Computed values

DFT-PBEsol run on diffusion of B along the Σ3 (111) symmetric tilt grain boundary with a [1-10] tilt axis in bcc W (remark: the same calculation in r2SCAN missed its lab check) finished: E_segr vs the solute in its ground-state site in bulk W (<0 = bound) = -3.51 eV